First-principles data

At the DFT (r2SCAN) level, K₃VMo₃O₁₃·2H₂O (#12) shows a principal component of the electric field gradient at the vanadium site of -3.80 ×10²¹ V/m², a quadrupole asymmetry parameter for vanadium of 0.12, a magnitude of the V quadrupole coupling constant of 4.77 MHz and a highest zero-field quadrupole resonance frequency of the V nuclei of 1.02 MHz.